clean surface of InGaZnO4 in the amorphous phase, surface O atom (bonded to Zn and Ga, and to Si of the adsorbate; 0.5 Å below the adsorbate-free surface's top heavy atom) beside intact adsorbed SiH(NMe2)3, coverage 0.86 × 10¹⁴ cm⁻² / r²SCAN ΔSCF on r²SCAN+rVV10 geometries (remark: its lab check passed, but had no case like this; one small patch, and a learned potential made the glass; at best metastable, as a reacted form is lower; a bond of the surface opens) / O 1s XPS binding energy referred to the vacuum level of the surface before adsorption and calibrated to a single measured peak 535.88 eV / O 1s CLS relative to the substrate component -0.16 eV / O 1s initial-state shift vs. the substrate line -0.57 eV / final-state (screening) contribution to the O 1s binding energy shift from the substrate line 0.41 eV
Cl-terminated Si(100)-(2×1) (one Cl per dimer atom), one impact of a neutral 25 eV Ar atom, incident along the normal, aimed at a point 0.1 Å from the middle of the widest gap between the top atoms, on a line that passes 1.90 Å from Si 1.2 Å below the top and 0.15 Å from Si 2.5 Å below the top, slab at 0 K, at the moment of the greatest force on the projectile / r²SCAN molecular dynamics (remark: the slab is thin for this impact; one trajectory, not a mean) / projectile depth d below the host's uppermost atom (d < 0 above it) 1.07 Å
reconstruction of the clean β-phase Ga2O3 (010) face, decorated with 10.2 hydrogen adatoms per nm², 1.37 nm² surface cell / r²SCAN+rVV10 (remark: a rebuilt layer, which a real surface needn't reach) / highest occupied energy level in the top half of the slab with respect to vacuum -6.84 eV / local LUMO energy in the slab's upper half (vacuum level as zero) -2.56 eV
amorphous In-Ga-Zn oxide (In:Ga:Zn = 1:3:2), O atom (bonded to 1 In and 3 Zn; 3.32 Å from the defect) at interstitial H (charge -1; as a hydroxyl; nearest metals Ga at 2.4 Å, Ga at 2.5 Å, Zn at 2.6 Å, Zn at 2.7 Å and In at 2.8 Å) / HSE06 on r²SCAN geometries (remark: such values missed their lab check; a learned potential made the glass; metals trap two of the electrons, and in HSE06 such forms are almost never as stable as charge +1) / oxygen-17 quadrupolar coupling C_Q 3.02 MHz
CH2CH* + O* -> C2H2* + OH* on Ru (10-11) / harmonic transition-state theory on rev-vdW-DF2 (remark: this method missed its lab check on barriers) / log10 of the site-normalized forward rate constant in s⁻¹ at unit coverages, 200 °C 4.6 / log10 of the site-normalized forward rate constant in s⁻¹ at unit coverages, 300 °C 6.1 / log10 of the site-normalized forward rate constant in s⁻¹ at unit coverages, 400 °C 7.2 / common logarithm of the rate constant of the back reaction in s⁻¹ per site, at 300 °C and unit coverages 5.1
amorphous mixed oxide of indium, gallium and zinc in the atomic proportions 2:1:1, O atom (bonded to 2 In and 1 Zn; to 3 In and 1 Zn without the defect; 1.92 Å from the defect) at an O vacancy (charge +2; the missing O was bonded to 3 In and 1 Zn; nearest metals In at 2.1 Å, In at 2.4 Å, Zn at 2.5 Å, In at 2.8 Å and Zn at 3.1 Å) / HSE06 on r²SCAN geometries (remark: such values missed their lab check; a learned potential made the glass; includes a lasting rearrangement of the glass) / oxygen-17 quadrupolar coupling C_Q 4.81 MHz
initially bare cubic TaN(100), after replacing 10.4 N per nm² by O, removal of one surface atom as Ta(g), 0.77 nm² surface cell / rev-vdW-DF2//r²SCAN+rVV10 (remark: not checked against measurements; a rebuilt layer, which a real surface needn't reach; an upper bound; the starting surface has a lower form) / E_removal (easiest site found, any ligands from the surface) 11.23 eV
clean Si-Co-Si trilayer-terminated CoSi2(111), O atom (bonded to N, and to Si of the surface) of intact adsorbed NO, coverage 0.91 × 10¹⁴ cm⁻² / r²SCAN ΔSCF on r²SCAN+rVV10 geometries (remark: not checked against measurements) / O 1s chemical shift from oxygen bonded to 2 H in the free H2O molecule, vacuum-referenced by adding the adsorbate-free surface's work function -3.44 eV / O 1s BE shift due to initial-state effects, relative to O with bonds to 2 H in H2O vapor, with the adsorbate-free surface's WF added 1.87 eV / screening contribution to the O 1s binding energy shift with respect to O bound to 2 H in gaseous H2O, with the work function of the adsorbate-free surface added -5.31 eV